First-principles data

Task: estimate the MACE-MPA-0 (machine-learned potential) result for a (11-20) slab of trigonal Bi2La3S in P-3m1 (4.5 Å thick).
Answer: γ_surf 0.71 J/m²

Q: What does r²SCAN+rVV10 give for substitutional scandium on the molybdenum site (site 2 of 3) in trigonal Mo3TaSe6Te2 in P3m1 (1/9 substitution)?
A: The substitutional energy is -0.98 eV.